Computed values

Q: What does r2SCAN give for LaYPd5Ga2 in P4/mmm?
A: The calculated Eg is 0.00 eV.

Task: estimate the HSE06 result for sodium germanide in C2/c.
Answer: calculated Eg 1.15 eV

Q: What does HSE06 give for As6Eu5Sn2 in Pbam?
A: The calculated Eg is 0.00 eV.

Task: estimate the r²SCAN+rVV10 result for La10Ga5Br4 in I4/mcm.
Answer: calculated Eg 0.00 eV